Calculated properties

Task: estimate the GGA-PBEsol result for AlAs₂B (P-4m2, no. 115) (at p = 6 GPa).
Answer: relative volume change -5.430 %

Task: estimate the GGA-PBEsol result for Ga (Cmce) (at 20 GPa).
Answer: relative volume change -18.12 %

Q: What does GGA-PBEsol give for O₂Os (P4₂/mnm, no. 136) (at p = 10 GPa)?
A: The relative volume change is -3.040 %.

Q: What does GGA-PBEsol give for N₂SiZn (P3m1, no. 156) (at p = 1.5 GPa)?
A: The relative volume change is -0.796 %.

Task: estimate the GGA-PBEsol result for α-B (at p = 2.5 GPa).
Answer: relative volume change -1.108 %

Task: estimate the GGA-PBEsol result for NiZr₂ (I4/mcm, no. 140) (at p = 3 GPa).
Answer: relative volume change -2.197 %

Q: What does GGA-PBEsol give for AlB2-type VB2 (P6/mmm) (at 5 GPa)?
A: The relative volume change is -1.626 %.

Task: estimate the GGA-PBEsol result for hexagonal diamond Si (P6₃/mmc, no. 194) (at p = 2 GPa).
Answer: relative volume change -2.019 %

Q: What does GGA-PBEsol give for otavite (CCdO₃) (R-3c, no. 167) (at p = 6 GPa)?
A: The relative volume change is -5.449 %.

Q: What does GGA-PBEsol give for CSi (P3m1, no. 156) (at p = 7.5 GPa)?
A: The relative volume change is -3.134 %.

Task: estimate the GGA-PBEsol result for B₂PSb (P-4m2, no. 115) (at p = 2 GPa).
Answer: relative volume change -1.462 %

Q: What does GGA-PBEsol give for AlAsBN (R3m, no. 160) (at p = 4 GPa)?
A: The relative volume change is -2.443 %.